Simulation summary

## trigonal NbSnS2Se2 in P3m1, No. 156, neutral S-on-Sn antisite (S_{Sn}), periodic cell with 24 atoms
PBE+D3(BJ) results
electronic density of states near the Fermi level (within about 0.4 eV): 0.339 states/eV per atom

## monoclinic Al5PAs3Sb(0 1 0) in Cm, No. 8, slab thickness = 6.1 Å
DFT-r2SCAN results
avg. NN distance rNN: 2.424 angstrom
slab thickness between the outermost nuclei: 4.840 angstrom
shortest nearest-neighbor distance: 2.318 angstrom

## C15 ZrV2 in Fd-3m, Nb substituting for Zr, 1 in 8
DFT-r2SCAN results
ΔE_sub: -0.34 eV

## monoclinic HfGeSi2O8 in C2, No. 5
DFT-PBEsol results
cell parameter a: 6.470 angstrom
lattice parameter b: 10.65 angstrom
unit-cell parameter c: 4.575 angstrom

## TaTi2C3 in Immm, (010) surface, 4.4 Å film
DFT-PBE results
work function: 3.56 eV

## 3R-MoS2 in R3m, sheet, 1 layer
DFT (LDA) results
computed E_gap: 1.78 eV

## orthorhombic Ta5B6 in Cmmm, No. 65
r²SCAN+SOC results
electronic density of states near the Fermi level (within about 0.4 eV): 0.239 states/eV per atom

## tetragonal Sn3CuO4 in P4mm, No. 99, substitutional Al impurity at the Cu site (Al_{Cu}), 1 out of 4
rVV10 results
cell parameter a: 3.884 angstrom
unit-cell parameter c: 9.351 angstrom
avg. dopant–NN distance (4 neighbors): 1.841 angstrom
atomic volume change ΔΩ/Ω0: 2.353 %

## paraguanajuatite (Bi2Se3), nanosheet, 2-layer
PET-OMAD-S+D3(BJ) (machine-learned potential) results
cleaving energy: 0.65 J/m2

## HfSe2 in P-3m1, P substituting for Se, under -1% of biaxial strain in the (0001) plane, 12.5% P
DFT-PBEsol results
computed highest occupied to lowest unoccupied eigenvalue gap: 0.000 eV

## Ga2AlP2As in Cm
PET-MAD-S 1.6 (machine-learned potential) results
Hill-averaged shear modulus GH: 45.43 GPa
Young's modulus E in the Hill approximation: 113.1 GPa

## NaNbO3 in R3c, N substituting for O, 16.7% N
optB86b-vdW results
computed max. energy gap near EF: 0.970 eV
computed highest occupied to lowest unoccupied eigenvalue gap: 0.000 eV
measured: undoped NaNbO3 (Pbcm): band gap = 3.4 eV (approximate typical value)

## cubic AuMn in Pm-3m, No. 221, neutral Au monovacancy (V_{Au}), 32-site supercell, μ_Mn at the Mn-rich limit
MACE-MPA-0 (machine-learned potential) results
formation enthalpy: 1.27 eV

## CaSrF4 in R-3m, (11-20) surface, 7.9 Å film
RPBE+D3 results
remark: doubtful: it includes the strain energy of another functional's geometry
specific surface energy: 0.59 J/m2

## CoP3 in Im-3, Te substituting for P, 8.33% Te
SCAN results
remark: doubtful
electronic density of states near the Fermi level (within about 0.4 eV): 0.260 states/eV per atom

## monoclinic In2SbAs(0 1 0) in Cm, No. 8, slab thickness = 13.4 Å
PET-MAD-S 1.6 (machine-learned potential) results
specific surface energy: 0.49 J/m2